Simulation summary

Ag2HgSiSe4 (100) surface (space group I-42m, #121), slab thickness = 5.8 Å
functional: WC
ionization energy: 5.4 eV

Sr5InAl8 (space group R-3m, #166), neutral antisite indium on the strontium sublattice (In_Sr) (18-fold site), supercell of 28 atoms
functional: DFT-HSE06
density of states within about 0.4 eV of the Fermi level: 0.372 states/eV per atom

ZrNbSi (010) surface (space group Pnma, #62), slab thickness = 3.6 Å
functional: MS-PBEl
work function: 3.2 eV

Mg2CuTeO6 (space group P1, #1)
functional: r2SCAN-L
largest spin moment on one atom: 0.642 μB

Li2NbO3 (space group C2/m), (010) surface, 8.8 Å film
functional: HSE12+SOC
electron affinity: 2.2 eV

Pd4Bi3 (101) surface (space group I4/mmm, #139), slab thickness = 3.5 Å
functional: DFT-PBEsol
remark: doubtful
density of states within about 0.2 eV of the Fermi level: 0.599 states/eV per atom

Ba2CuNi3P8 (space group P-4m2)
functional: DFT-r2SCAN
energy of formation: -0.7 eV/atom

MnFe3PtNi3 (010) surface (space group Imm2, #44), slab thickness = 9.0 Å
functional: DFT-r2SCAN
density of states within about 0.2 eV of the Fermi level: 0.652 states/eV per atom
spin polarisation near the Fermi level: -50.73 %
largest spin moment on one atom: 4.239 μB

SrZn2Al6 (space group P4/mmm), Eu substituting for Sr, 1 in 4
functional: DFT-HSE06
substitution energy: -0.2 eV

Pd3Al (space group I4/mcm, #140)
functional: DFT-PBEsol
lowest optical phonon at the zone centre (negative if imaginary): 70.01 cm⁻¹

Co2Ga2Sn (space group P-3m1), neutral Co vacancy, 30-atom cell
functional: HISS
density of states within about 0.4 eV of the Fermi level: 0.388 states/eV per atom

Sr2Pd4AuGa3 (space group P-4m2, #115), neutral gold self-interstitial (Au_i), vs. pure elements, 30 atoms/cell
functional: DFT-r2SCAN
remark: doubtful: a label or description may not fit the structure that was computed
defect formation energy: 0.2 eV

Ni2CuAl3 (space group P4/mmm), Mn substituting for Cu, 1 in 4
functional: DFT-HSE06
remark: doubtful
net spin moment of the cell: 4.21 μB

Sn2Si9C (space group P3m1), P substituting for Si (site 6 of 9), 1 in 27
functional: DFT-r2SCAN
density of states within about 0.4 eV of the Fermi level: 0.207 states/eV per atom

Ta2Ru5As (space group Pbam)
functional: r2SCAN+D3(BJ)-ATM
energy of formation: -0.4 eV/atom

Sr4Sn2Bi5 (100) surface (space group P2/m, #10), slab thickness = 16.0 Å
functional: DFT-PBEsol
remark: doubtful
density of states within about 0.2 eV of the Fermi level: 0.591 states/eV per atom

Ga6AlP3As4 (space group Cm, #8), cadmium-for-gallium substitution (Cd_Ga) (site 3 of 6), 1/18 substitution
functional: SevenNet-l3i5+D3(BJ) (machine-learned potential)
substitution energy: 0.9 eV

SrAg2In5 (100) surface (space group Immm, #71), slab thickness = 11.0 Å
functional: DFT-r2SCAN
work function: 4.0 eV

Sn2Pt3S2Se8 (space group P3m1, #156), tellurium-for-sulfur substitution (Te_S) (next to 3 Pt), 1/6 substitution
functional: OFR2
density of states within about 0.4 eV of the Fermi level: 0.141 states/eV per atom

TiMnO4 (100) surface (space group I-4m2, #119), slab thickness = 7.4 Å
functional: DFT-r2SCAN
ionization energy: 6.9 eV

SrCa3O12 (space group C2, #5)
functional: DFT-r2SCAN
mean electron mass: 1.52 m_e

TaNb2N3 (space group Imm2, #44), neutral vacancy on the nitrogen sublattice (V_N) (site 2 of 4), supercell of 24 atoms
functional: r2SCAN-L
density of states within about 0.4 eV of the Fermi level: 0.276 states/eV per atom

Ca2LaCu (space group P4mm)
functional: PET-MAD-S 1.6 (machine-learned potential)
energy of formation: 0.0 eV/atom

BaAu3Ge (space group P4/nmm, #129)
functional: r2SCAN+D3(BJ)
density of states within about 0.4 eV of the Fermi level: 0.361 states/eV per atom